Computed values

Task: estimate the r²SCAN result for SrRuPF (space group P4/nmm).
Answer: volume-normalized absorption cross section of a small nanosphere in water (400–700 nm) 15 μm²/μm³ and volume-normalized absorption cross section of a small nanosphere in water (700–1350 nm) 3.4 μm²/μm³

Q: What does HSE06 give for C₁₂H₁₁Cl₃N₃Ru (space group P1̄)?
A: The theoretical direct gap Eg^dir is 2.03 eV.

Task: estimate the r²SCAN result for intermetallic SrAu₂In₆ (space group P4/mmm).
Answer: real part ε1 of the complex permittivity for 633 nm light -28 and imaginary part of the relative permittivity at 633 nm 20

Q: What does r²SCAN+rVV10 give for the nickel iron selenide Ni₃FeSe₈ (space group C2/m)?
A: The net magnetic moment μ is 0.00 μB/atom.

Q: What does r²SCAN give for intermetallic Sc₂Ni₂Zn (space group Immm)?
A: The mean atoms-in-molecules (AIM) basin volume for Sc is 11.5 Å³, the mean atoms-in-molecules (AIM) basin volume for Ni is 18.9 Å³ and the mean atoms-in-molecules (AIM) basin volume for Zn is 17.6 Å³.

Task: estimate the r²SCAN result for La4Ir2Pd (space group C2/m).
Answer: C11 61.9 GPa, C12 40.4 GPa, C13 42.1 GPa, C22 88.2 GPa, C23 48.9 GPa and C33 85.7 GPa

Task: estimate the r²SCAN+U+rVV10 result for CdFe₂I₆Cl₂ (space group P3̄).
Answer: E above hull 158 meV atom⁻¹, mass density 4.08 g/cm^3 and E_form (SOC) -0.478 eV/atom

Q: What does r²SCAN give for La₁₀Ge₃P₃ (space group P6̄2m)?
A: The real part ε1 of the complex permittivity for 633 nm light is 2.2 and the imaginary part of the relative permittivity at 633 nm is 15.

Task: estimate the r²SCAN result for intermetallic La₂PdCu₃Sn₄ (space group P4̄m2).
Answer: width of the photon-energy range with hyperbolic dispersion 0.00 eV and interband ε2 averaged over 800–2500 nm 29

Task: estimate the r²SCAN+U shifted to the HSE06 gap result for the strontium nickel tantalum oxide Sr₄NiTaO₈ (space group Cmmm).
Answer: theoretical excess of the optical onset over the energy gap 0.48 eV, threshold energy for direct absorption of 10 per micrometer 2.63 eV, direct-transition absorption coefficient α(589 nm) 0.00 per μm and maximum theoretical PV efficiency for a 0.5-micrometer-thick absorber (direct absorption only) 13.3 %

Q: What does r²SCAN give for the hafnium zirconium nitride HfZrN (space group P3m1)?
A: The colour parameter L* is 74, the a* (CIELAB colour) is 0.00, the color parameter b* is 4 and the C* (CIELAB color) is 4.

Task: estimate the r²SCAN result for intermetallic MnCu₃Au₄ (space group Pmma).
Answer: density of states at the Fermi level with spin-orbit coupling 0.29 per eV per atom